First-principles data

La2PdTi3O10 [I-4m2]; SevenNet-0 (machine-learned potential); lowest zone-center optical phonon frequency (negative if imaginary): 47.06 cm⁻¹
cubic perovskite CsZnF3; PET-MAD-S 1.6 (machine-learned potential); lowest zone-center optical phonon frequency (negative if imaginary): 118.0 cm⁻¹
PbVN2F2 [Pm]; PET-OMat-S (machine-learned potential); lowest zone-center optical phonon frequency (negative if imaginary): -86.25 cm⁻¹
Au2NiAg [F-43m]; r2SCAN; lowest zone-center optical phonon frequency (negative if imaginary): 105.5 cm⁻¹
ordered Si0.5Ge0.5 [P-6m2], -1.5% biaxial (10-10) strain at constant perpendicular cell length; MACE-MPA-0 (machine-learned potential); lowest zone-center optical phonon frequency (negative if imaginary): 90.48 cm⁻¹
Ge [P63/mmc]; MACE-MPA-0 (machine-learned potential); lowest zone-center optical phonon frequency (negative if imaginary): -35.23 cm⁻¹
LuYO3 [P3m1], in the LaYO3 lattice; LDA; lowest zone-center optical phonon frequency (negative if imaginary): 88.69 cm⁻¹; mean high-frequency relative permittivity: 4.419; isotropically averaged refractive index n(λ → ∞): 2.102; double refraction (ne − no): -0.014
Mg2ZnO3 [P-3m1], -2.4% biaxial (0001) strain at constant perpendicular cell length; PBEsol; lowest zone-center optical phonon frequency (negative if imaginary): 153.3 cm⁻¹; mean high-frequency relative permittivity: 3.631; isotropically averaged refractive index n(λ → ∞): 1.906; double refraction (ne − no): -0.005